{"formula": "In2Ga3AsN4", "sg": "P1", "case": "Be_{Ga} (site 1 of 3), sublattice concentration 1/9", "xc": "DFT (r2SCAN)", "remark": "doubtful: it includes the strain energy of another functional's geometry", "substitution energy E_sub [eV]": 0.88}
{"formula": "ordered Al0.75In0.25N", "sg": "P-43m", "case": "Ga_{In}, sublattice concentration 1/4", "xc": "DFT (PBE)", "lattice parameter a [Å]": 4.527, "mean dopant–neighbour distance over the 4 closest atoms [Å]": 1.973, "relative change in volume per atom [%]": -1.994}